First-principles data

crystal & system & theory & remark & segregation energy at the most stable site, relative to a substitutional site in bulk CuAl$_2$ (negative = favorable segregation) [eV] \\
\hline
P substituting on the Cu site at the (211) twin interface in the θ phase CuAl$_2$ & area per solute atom of 0.74 nm² & PBEsol & not checked against measurements & -0.20 \\